When the reaction Ru(Cp)* → Ru* + (Cp)* on Ru(0001) is calculated with rev-vdW-DF2 (remark: DFT didn't follow the whole path), the d(Ru–C) at the transition state for the bond being cleaved is 2.73 angstrom, the TS imaginary mode frequency with a frozen slab (absolute value) is 61 cm-1, the net QTAIM charge on the adsorbate in the transition state is -0.43 e and the ZPE correction to E_a,fwd is -0.10 eV. We ran transition-state theory on r2SCAN+rVV10 on (1,3-cyclohexadiene)(p-cymene)ruthenium adsorbed on amorphous TiO2 with 4.1 OH per nm² (1.46 nm² cell) (remark: not checked against measurements; one patch of a glass that a learned potential made) and found that its E_a(molecular desorption, 250 °C) in the Arrhenius rate law is 1.16 eV, its lg(A/s⁻¹) for desorption of the undissociated molecule, T = 250 °C is 18.6, its 150 °C rate constant for desorption as the intact molecule, as log10(k/s⁻¹) is 4.7, its 250 °C rate constant for desorption as the intact molecule, as log10(k/s⁻¹) is 7.4, its 350 °C rate constant for desorption as the intact molecule, as log10(k/s⁻¹) is 9.2 and its 450 °C rate constant for desorption as the intact molecule, as log10(k/s⁻¹) is 10.5. When the band of the symmetric Si-H stretch of SiH2 bonded to two Si (one mode per cell) at the reacting site before the step SiH2* → Si* + H2(g) (bridging the two atoms of one dimer (Si and Si)) on otherwise clean Si(001)-(2×1) surface (cell area 2.4 nm²) is calculated with GGA-PBEsol, the d_avg of the bonds involved in the stretching mode is 1.499 angstrom. We ran HSE06-D3(BJ)//r2SCAN+rVV10 on the reaction SiMe3(NHSiMe3) → hmds* + H* (by N-H scission, opening one of the surface's Si-N bonds; SiMe3(NHSiMe3) = hexamethyldisilazane) on amorphous Si₃N₄ surface with 4.3 NH₂ nm⁻² and 4.3 NH nm⁻² (1.16 nm² supercell) (remark: r2SCAN+rVV10 missed its lab check on barriers; its edge-sharing tetrahedra may be unusually reactive; one patch of a glass that a learned potential made; the saddle covers only part of the step; the slab has a lower form) and found that its E_TS − E_IS, with the adsorbed state as initial state (IS) is 2.00 eV and its transition-state level, with the zero of energy at the separated reactants is 1.03 eV. We ran rev-vdW-DF2//r2SCAN+rVV10 on the reaction Ru(tmm)(CO)3 → Ru(tmm)(CO)2* + CO* (Ru(tmm)(CO)3 = tricarbonyl(trimethylenemethane)ruthenium) at a full inhibitor layer of HCOOH (bound by HCOOH → CHO2* + ½ H2; 5.6 per nm²) on bare (100) face of TiN (1.78 nm² supercell) (remark: not checked against measurements; a product has no bond to the surface, and might desorb) and found that its E(adsorbed products) − E(separated reactants) is 1.33 eV. We ran r2SCAN+rVV10 on the band of the O-H stretch of OH bonded to Ge (4 modes per cell) on Ge(100)-(2×1) with 0.5 ML OH and 0.5 ML H (one of each on every dimer, OH all on one side of the row) (cell area 1.3 nm²) and found that its lower end of the band's harmonic frequency range is 3754 cm-1 and its max. harmonic freq. in the band is 3763 cm-1. We ran transition-state theory on HSE06-D3(BJ)//r2SCAN+rVV10 on the reaction MoOCl4 → MoOCl4* (with its Mo=O added across a bond of the surface's Si, which opens) on a-SiO₂ in the dried state (surface concentration of free OH: 1.4/nm²) with Si sites that are strained and exposed (surface cell area 1.45 nm², p = 10 Pa) (remark: r2SCAN+rVV10 missed its lab check on sticking probabilities; one patch of a glass that a learned potential made; the slab has a lower form; with estimated vibrations) and found that its log10 of the surface reaction rate constant relative to the adsorbed state, k in s⁻¹, T = 250 °C is 7.3. When the formation of Ni(TMEDA)Cl* and Al(C₂H₅)₃Cl* from Ni(TMEDA)Cl₂* and Al(C₂H₅)₃* over Al/Ni-terminated NiAl(110) (tmeda: tetramethylethylenediamine) is calculated with harmonic transition-state theory on optB88-vdW//rev-vdW-DF2 (remark: the same calculation in rev-vdW-DF2 missed its lab check on barriers; only an estimate, as no saddle converged; further bonds break past the saddle), the log10 of the site-normalized forward rate constant in s⁻¹ at unit coverages, 200 °C is 8.0, the log10 of the site-normalized forward rate constant in s⁻¹ at unit coverages, 300 °C is 8.7, the log10 of the site-normalized forward rate constant in s⁻¹ at unit coverages, 400 °C is 9.2 and the log10 of the reverse rate coefficient in s⁻¹ per surface site at 300 °C, for unit coverages of the reacting species is 1.8.